Calculated properties

r2SCAN+rVV10 gives a top Hf atom (originally bonded to 5 F and 1 O) carrying 3 C2H5 (the surface has 3 F fewer) on amorphous HfO2 with 6.7 F per nm² (1.19 nm² cell) (remark: one patch of a glass that a learned potential made; the surface is metastable, as it has a lower form) a Bader atomic charge of Hf of 2.52 e, a net Bader charge of all ligands of -1.68 e, a Δz(Hf), outward positive of -0.04 Å, a minimum Hf-surface bond length of 1.96 Å and a no. of Hf-surface bonds left of 3.
r2SCAN+rVV10 gives a top Hf atom (originally bonded to 6 F) carrying 1 I (the surface has 1 F fewer) on (100) facet of HfF4 (surface area of 1.52 nm² per cell) a Bader atomic charge of Hf of 2.74 e, a Δz(Hf), outward positive of 0.01 Å, a minimum Hf-surface bond length of 2.00 Å and a no. of Hf-surface bonds left of 5.